Q: What does HSE06 hybrid DFT give for a (110) slab of CuPt5 (#123) (3.9 Å film)?
A: The work function φ is 5.72 eV.

Task: estimate the DFT-LDA result for NaCl-type PuP.
Answer: electronic DOS in a window of about ±0.4 eV centered on the Fermi energy 2.931 states/eV per atom, spin polarization near EF 92.15 % and maximum local spin moment 4.410 μB
As measured, it has an ordered moment of 0.71 μB (for Pu).

Q: What does DFT (PBEsol) give for Al8PtCuGd2Ge4 (#12)?
A: The cell volume per atom is 19.0 Å^3/atom.

Q: What does DFT (PBEsol) give for ZrScSi (#129)?
A: The bulk modulus is 98 GPa.

Task: estimate the HISS result for the (001) surface of LiCaAs (P4/nmm) (13.7 Å film).
Answer: ionization potential (IP) 3.01 eV

Task: estimate the SOGGA result for a two-dimensional (2D) nanosheet of Ti2ZrHf2S10 (#12) (1 layer) (remark: doubtful: it includes the strain energy of another functional's geometry).
Answer: formation enthalpy -1.43 eV per atom

Task: estimate the r²SCAN-L result for a neutral vacancy on the Co sublattice (V_{Co}) (next to 5 Co, 4 Mn and 3 Ni) in Ni3Co4Fe3Mn2 (#8) (36-atom cell).
Answer: electronic DOS in a window of about ±0.4 eV centered on the Fermi energy 1.185 states/eV per atom, spin polarization near EF -20.41 %, M_tot per cell 60.76 μB and maximum local spin moment 2.639 μB

Q: What does HSE06 hybrid DFT give for Zn6CuIr (#25)?
A: The electronic DOS in a window of about ±0.4 eV centered on the Fermi energy is 0.238 states/eV per atom.

Task: estimate the DFT-LDA result for Ni-site Bi (Bi_{Ni}) in beta-AlNi (1 in 16).
Answer: electronic DOS in a window of about ±0.4 eV centered on the Fermi energy 0.360 states/eV per atom

Q: What does DFT (PBEsol) give for CsIBr2 (#166) (remark: doubtful)?
A: The hole effective mass (harmonic mean over directions) is 1.265 m₀.

Q: What does DFT (PBEsol) give for Ga8P6AsSb (Amm2) (remark: doubtful)?
A: The static dielectric constant is 13.9.

Task: estimate the HISS+SOC result for a (001) slab of ZnAu (#198) (7.5 Å film).
Answer: work function φ 4.78 eV

Q: What does SG4 give for Au4ScCa3 (#123)?
A: The electronic DOS in a window of about ±0.4 eV centered on the Fermi energy is 0.602 states/eV per atom.

Task: estimate the HSEsol result for a (001)-cut slab of IrTiSc (about 8 Å thick (on the ordered crystal's own axes), with Zr for the outermost Sc).
Answer: electronic DOS in a window of about ±0.2 eV centered on the Fermi energy 0.647 states/eV per atom

Task: estimate the r2SCAN meta-GGA result for a neutral vacancy on the Rh sublattice (V_{Rh}) in Rh2LaCa (#123) (32-atom cell, from the pure elements).
Answer: formation energy 0.62 eV

Task: estimate the r2SCAN meta-GGA result for Rh3W (#194).
Answer: electronic DOS in a window of about ±0.4 eV centered on the Fermi energy 0.684 states/eV per atom